How well do first-principles methods describe metacinnabar (HgS)?

Melting point: calculated: r2SCAN 787.7 K | expt.: 1098 K (black); 850 °C, or 1123 K (black, cubic); 820 °C, or 1093 K (β (black))